- ordered Mg₀.₇₅Zn₀.₂₅O [Pm3̄m]: HSE06's form share of exact exchange that meets Koopmans' condition 39 %, level of the hole's orbital when empty less that when filled, in HSE06 -0.92 eV